Simulation summary

| Formula | Case | Method | Remark | Quadrupole coupling C_Q of ⁷¹Ga [MHz] |
|---|---|---|---|---|
| a-InGaZnO₄ cooled at a rate of 270 × 10¹² K/s | Ga atom (bonded to 4 O; 3.35 Å from the defect) at interstitial H (charge -1; as a hydroxyl; nearest metals Ga at 2.6 Å, Zn at 2.6 Å, Ga at 2.7 Å, Zn at 2.7 Å and In at 3.0 Å) | LAK on r2SCAN geometries | such values missed their lab check; a learned potential made the glass; it may ionize in a larger cell; metals trap two of the electrons, and in HSE06 such forms are almost never as stable as charge +1; includes a lasting rearrangement of the glass | 13.1 |